Calculated properties

compound; symmetry; system; functional; remark; static k value; measured
CaIn2PbBr6; R3; +3% uniaxial deformation along [0001], cell otherwise fixed; PBEsol; -; 15.0; -
CsKSn2O3; C2; -; r2SCAN; -; 9.3; -
ScIn2N3; P-3m1; -0.75% biaxial strain in the (0001) plane; PBEsol; doubtful; 37.9; -
In2Al2PSbAs2; Pm; -; PBEsol; doubtful; 15.6; -
Li3TaSSe3; R3m; -; r2SCAN; -; 4.0; -
BaSnWO6; P312; -; r2SCAN+D3(BJ)-ATM; -; 15.1; -
Na2AcScSe4; P2/m; -; PBEsol; -; 20.9; -
Cu2MgSiTe4; I-42m; -; PBEsol; doubtful; 12.8; -
FrInO2; I-42d; +2% uniaxial deformation along [100], cell otherwise fixed; PBEsol; -; 15.0; -
SiO2; Ibam; -; r2SCAN; -; 4.4; SiO2 (amorphous, fused quartz): static permittivity = 3.78 (at 1 kHz)
KMgTlF4; I4mm; -; r2SCAN; -; 12.4; -
CaIn2SnO6; R3; -; PBEsol; -; 12.2; -
NaLiZrF6; P312; -; r2SCAN; -; 6.6; -
Ca6HfSe7S; I4mm; -; r2SCAN; -; 11.7; -
K4SiGeP4; I222; uniaxially strained by -1% along [001]; PBEsol; -; 10.8; -
LiTiIrSn; F-43m; cell parameters taken from LiHfIrSn; AM05; -; 36.6; -
Ca2AsN3; Cmc21; -; r2SCAN; -; 10.9; -
ZnAgCl3; P-31m; -; PBEsol; -; 9.0; -
half-Heusler TiPtGe; F-43m; uniaxially strained by -0.75% along [110]; PBEsol; -; 23.9; -
Cu2ZnHfS4; I-42m; (001) plane strained biaxially by -0.8%; PBEsol; doubtful; 11.1; -
ScAlBi2O6; Cm; -; r2SCAN+D3(BJ); -; 23.8; -
Ba3Sr3As2PBr3; Cm; (010) plane strained biaxially by +1.2%; r2SCAN; -; 12.7; -
Zn3MoO6; R3; (0001) plane strained biaxially by -1%; r2SCAN; -; 26.3; -
KLaSe2; P63/mmc; -; r2SCAN+D3(BJ)-ATM; -; 11.6; -